We ran DFT-HSE06 on a nearest-neighbor Al_Si–V_N pair in sinoite (Si₂N₂O) (remark: Al_Si–v_N(+2) can rearrange into a lower defect; Al_Si–v_N can rearrange into a lower defect; v_N(+3) can rearrange into a lower defect; v_N can rearrange into a lower defect) and found that its pair binding energy for Al_Si′ + V_N••• -> (Al_Si-V_N)•• (isolated defects minus complex) is 2.83 eV.
When the Sb₂Se₃ (201) surface (C2/m) (Se termination above Se and Sb, from the bulk band edges) is calculated with DFT-HSE06, the E_vac − E_CBM is 4.6 eV. In experiments on Sb2Se3 (Pnma), the electron affinity is 4.15 eV.
We ran DFT-HSE06 on a nearest-neighbor Ge_Al–Y_Al pair in wurtzite AlN (P6₃mc) (remark: the host may rearrange around Ge_Al–Y_Al(-1)) and found that its pair binding energy for Ge_Al′ + Y_Al× -> (Ge_Al-Y_Al)′ (isolated defects minus complex) is 0.37 eV.
When a neutral O vacancy in MnBO3 (C2/c) (site 8f at 0.15 0.09 0.27, O-rich) is calculated with r2SCAN+U, the change in total magnetic moment is 2 Bohr magnetons.
We ran DFT-r2SCAN on the (101) surface of Li2AuSn2 (I41/amd) (ending in Sn over Li) and found that its directionally averaged tensile surface stress is 0.3 N/m.
When Hf hopping between interstitial positions in Sc₂O₃ (Ia3̄) (bixbyite, q=+4) is calculated with DFT-HSE06 (remark: In r2SCAN another form that isn't compact lies up to 0.1 eV below the one that the barrier counts from), the E_mig for 3D diffusion is 2.90 eV.
We ran DFT-r2SCAN on the YSe₂ (100) surface (P2₁/c) (Se termination above Y) and found that its directionally averaged tensile surface stress is 2.3 N/m.
When the (110) surface of TiTe4 (P4/mcc) (ending in Te over Te and Ti) is calculated with r2SCAN+rVV10, the surface energy is 0.3 J/m^2.